We ran ωB97X-D3(BJ) on the gas-phase ligand exchange Cu(acac)2 + SiH2Cl2 → CuH(acac) + SiHCl2OC(CH3)(CHC(CH3)(O)) (acac: acetylacetonate) and found that its R_Cu–O (reacting bond in reactant 1) is 1.92 Å, its Cu–O Mayer bond order in the first reactant (reacting bond) is 1.16, its first reactant's Hirshfeld charge on copper is 0.65 e, its length of the reacting Si–H bond in the second reactant is 1.47 Å, its MBO(Si–H) for the reacting bond in the second reactant is 0.94 and its Hirshfeld partial charge on the Si atom of the second reactant is 0.35 e.
We ran DFT-r2SCAN on Si on Ga's site next to a vacancy of O in InGaZnO4 in P2/m (Ga and Zn ordered in rows, charge +1, C1 but nearly Cs symmetry, local vibrational mode: the 3rd highest of 4) and found that its proportion of the vibrational mode's kinetic energy localised on the silicon of the defect is 0.43, its kinetic energy distribution (KED) fraction for the more strongly contributing of 2 O atoms located 1.65 Å from the defect Si is 0.27 and its kinetic energy distribution (KED) fraction for the more weakly contributing of 2 O atoms located 1.65 Å from the defect Si is 0.26.
We ran LDA on r²SCAN+rVV10 geometries on a vacuum-separated Hf₀.₅Zr₀.₅O₂ (112) slab containing 8 cation planes and constructed from the tetragonal structure (space group P42/nmc) (indexing cell 3.6 × 3.6 × 5.2 Å, alternate-plane Hf/Zr order, substitution per face: 1 × (2 F for one O) per 37 Å²) (remark: not checked against measurements; the film left that phase as it relaxed, and what it became depends on the search; rough, as the bare film leaves this phase) and found that its ΔE_rxn per O exchanged for 2 F (clean-slab reference, HF consumed, H₂O formed, negative if favored) is -3.041 eV.
When WF₆ on am-SiO₂ with a surface OH concentration of 4.1×10¹⁴ cm⁻² (coverage 0.69 per nm², reacted: split into WF5 (on O) and F (on Si), 1 W-F bond opened) is calculated with RPBE-D3//r²SCAN+rVV10 (remark: the same calculation in r2SCAN+rVV10 missed its lab check; one small patch, and a learned potential made the glass; the surface is metastable, as it has a lower form; other products may be lower), the energy change on reactive adsorption of the gas-phase molecule (negative if exothermic) is -1.52 eV.
We ran HSE06 on r²SCAN geometries (VASP) on Sb on P's site at the coherent twin boundary on (111) in BP in F-43m (a rotation twin, charge 0, relative to its site in the bulk) (remark: not checked against measurements) and found that its segregation energy in a hexagonally stacked layer 1.0 Å from the fault centre towards the cation face is -0.120 eV and its site energy E_site in cubic (ABC) stacking at a distance of 1.6 Å from the central plane of the fault in the anion-face direction is -0.030 eV.
When the reaction S-H* + SiMe3(NMe2) → S-SiMe3* + HNMe2 (first ligand exchange) on Ge(100)-(2×1), with one SH and one H on each dimer, and every SH on the same side of the row (1.28 nm² cell) is calculated with ωB97M-V//r²SCAN+rVV10 (remark: not checked against measurements), the E_ads before reaction (negative = bound) is -0.51 eV, the reaction energy from separated reactants to separated products is -0.45 eV, the energy change from separated reactants to products still adsorbed on the surface is -0.84 eV and the energy of desorption of the gaseous product is 0.39 eV.
We ran rev-vdW-DF2 on Al(CH3CH(CH2)CH3)3 adsorbed on Al-terminated θ-CuAl2(001) precovered with 15.9 Al per nm² (1.83 nm² of surface per periodic cell) (remark: the surface itself rearranges; a bond is so stretched that an adsorbate may be little more than its pieces; an adsorbed state may be short-lived) and found that its shortest bond between an Al atom of the adsorbate and an Al atom of the surface is 2.66 Å, its nearest-neighbour C_ads–Al_surf distance is 2.06 Å, its longest Al–C bond in the adsorbed species is 2.00 Å and its longest carbon-carbon bond length in the adsorbate is 1.55 Å.
We ran ωB97M-V//ωB97X-D3(BJ) on the gas-phase unimolecular decomposition of the PtCl₃ cation to PtCl₂ + Cl⁺ (remark: not checked against measurements) and found that its D(0 K) is 4.72 eV.
We ran HISS on a complex of substitutional N and a vacancy in silicon-I (net magnetization 0 μB (q = +1), 1 μB (q = 0)) (remark: this method missed its lab check) and found that its (1+/0) thermodynamic transition level above the valence band edge is 0.33 eV and its (1+/0) thermodynamic transition level below the conduction band edge is 1.09 eV.
When the gas-phase reaction Zr(OtBu)4 → Zr(OH)(OtBu)3 + Me2C=CH2 is calculated with ωB97M(2)//PBE0-D3(BJ) (remark: not checked against measurements), the ΔH^‡(298 K), single step is 252.7 kJ mol⁻¹.
When the gas-phase reaction AsH2(OtBu) → AsH2(OH) + Me2C=CH2 is calculated with CCSD(T)//PBE0-D3(BJ) (remark: not checked against measurements), the ΔH^‡(298 K), single step is 238.2 kJ mol⁻¹.
We ran PBEsol with spin–orbit coupling + Landauer transport on the (30-32) twin boundary in WC-type WC (remark: the same calculation in r2SCAN missed its lab check on pure metals' clean boundaries) and found that its AR is 9.11 fΩ m², its mean reflection coefficient for electrons is 71.7 % and its conductance per area from the Landauer formula is 0.07874 ×10¹⁵ S/m².
We ran DD-r²SCAN + one-dimensional multiphonon theory with HSE06 coupling on a substitutional Ru impurity at the Hf site in monoclinic hafnia in P2₁/c (net magnetization 1 μB (q = -1), 0 μB (q = -2)) (remark: depends on where the coupling is taken; such values missed their lab check badly, and real capture can be far faster) and found that its direct MPE electron capture cross section at 300 K (initial charge -1) is 1.9e-24 cm².
We ran rev-vdW-DF2 on CH₃CH(CH₃)O on Ti₅Si₃(0001) with mixed Si/Ti termination (1.44 nm² of surface per periodic cell) (remark: not checked against measurements; the surface itself rearranges; a forced packing, past saturation; the program warned about an electronic state) and found that its E_f/adsorbate (mean) at 6.3 per nm², gas references CH₄, H₂O and H₂ is 0.85 eV.
When the reaction InH2* + F* + SiH4(g) → InH3* + SiH3F(g) at a top In atom (originally bonded to 6 F) on InF₃ (011̄2) (simulation cell with a 1.17 nm² cross-section parallel to the surface) is calculated with RPBE//r²SCAN+rVV10 (remark: not checked against measurements; a state may be metastable), the reaction energy of the ligand's uptake is -0.25 eV.
We ran r²SCAN+rVV10 on polar orthorhombic (Pca21) ZrO₂ with Ga on 3.12% of the cation sites and Ta on 3.12% of the cation sites (zero external stress, single Zr₃₀GaTaO₆₄ SQS cell, lowest-lying free (unconstrained) switching path found, 32-f.u. cell) and found that its volume per cation site at the transition state is 33.82 Å^3 and its calculated electronic band gap (at the transition state) is 4.4 eV.
We ran a collision-limit estimate on ωB97M-V//PBE0-D3(BJ) on the gas-phase reaction AlHCl2 → AlHCl + Cl (remark: not checked against measurements) and found that its log10 of the upper limit to the high-pressure-limit rate constant (s⁻¹) at 200 °C is -38.2, its log10 of the upper limit to the high-pressure-limit rate constant (s⁻¹) at 300 °C is -28.6 and its log10 of the upper limit to the high-pressure-limit rate constant (s⁻¹) at 400 °C is -21.9.
We ran LAK ΔSCF on r²SCAN geometries on an O atom (neighbours Ga at 1.86 Å (which has 4 O), In at 2.12 Å (5 O), In at 2.37 Å (6 O); 2.2 Å from the defect) at an O vacancy (charge +2; the missing O was bonded to 2 In and 1 Ga; nearest metals Ga at 1.9 Å, In at 2.2 Å, In at 2.2 Å, In at 3.4 Å and In at 3.8 Å) in amorphous InGaZnO_x (In/Ga/Zn molar ratio 3/1/1) (remark: not checked against measurements; a learned potential made the glass; includes a lasting rearrangement of the glass; without the cell's charged background, about 0.2 eV higher per unit of positive charge) and found that its oxygen 1s core-level binding energy minus its mean value in the film without defects is 0.14 eV.
We ran RPBE//rev-vdW-DF2 on the reaction CH3C(CH2)N* → CH3C(CH)N* + H* on W(110) (remark: not checked against measurements) and found that its energy change of the surface reaction, each species adsorbed on its own is -0.55 eV.
We ran transition-state theory on HSE06-D3(BJ)//r²SCAN+rVV10 on the reaction O-H* + MoF6 → O-MoF5* + HF at a full inhibitor layer of acetic acid (bound by AcOH + OH* → C2H3O2* + H2O; 5.4 per nm²) on amorphous Al₂O₃ film surface with an areal OH density of 7.2/nm² (1.11 nm² supercell, gas pressure 10 Pa) (remark: not checked against measurements; from a constrained structure, not a true saddle; one patch of a glass that a learned potential made; the constraint may raise the top; the reference layer relaxed to a lower form; the slab has a lower form; the true top may be higher; with estimated vibrations) and found that its Arrhenius activation energy of the surface reaction starting from the adsorbed state at 400 °C is 3.14 eV, its log10 of the forward rate constant from the adsorbed state (s⁻¹) at 400 °C is -10.3 and its base-10 logarithm of the reactive sticking coefficient, 400 °C is -26.4.
We ran r²SCAN+rVV10 on scandium-doped wurtzite GaN (41.7% of cation sites) (unstressed, disorder represented by a single Ga₂₈Sc₂₀N₄₈ quasirandom cell) and found that its volumetric mass density is 4.890 g/cm^3, its effective polar phonon frequency perpendicular to c is 537 cm-1 and its effective frequency of polar phonons polarised along c is 457 cm-1.
When self-localized holes in the peroxide configuration (q = +2) in an amorphous In-Ga-O network with 1 In to every 5 Ga (on atoms within a few angstroms of one oxygen site at the valence band top, originally bonded to gallium at 1.82 and 2.07 Å and indium at 2.08 Å) is calculated with DFT-r2SCAN (remark: a learned potential made the glass; not checked against measurements, and a related check on crystals missed; one site in one model; the holes would rather be in the valence band), the (2+/0) thermodynamic transition level below the conduction band edge is 2.12 eV and the (2+/0) thermodynamic transition level above the valence band edge is -0.03 eV.
When a C atom (in C6H18N3Ti; bonded to 3 H and N; C-N 1.44 Å) of the adsorbed product of the step Ti(NMe2)4 → Ti(NMe2)3* + NMe2* on uncovered (0001) face of ruthenium (adsorption density 0.99 nm⁻²) is calculated with RPBE ΔSCF on r²SCAN+rVV10 geometries (remark: its lab check passed, but had no case like this; the product may have lower forms; the hole is probably overscreened in this small cell), the C 1s binding energy (referenced to the Fermi level, calibrated to one measured line) is 285.51 eV.
We ran a mean-field microkinetic model on r²SCAN+rVV10//rev-vdW-DF2 (worse than guessing on published processes) on thermal ALD of NiSi on Ni/Si-terminated NiSi(111) from NiCp2, then SiH3Cl (doses: 10 Pa for 2 s then 100 Pa for 10 s, with 5 s purges) (remark: this model missed its lab check; the model has no sink for the precursor's carbon, so any that stays limits growth; no growth of NiSi; that may be false, as this functional puts deposition too far uphill) and found that its net Ni GPC at 100 °C is 0.00 atoms/nm² and its net Si GPC at 100 °C is 0.00 atoms/nm².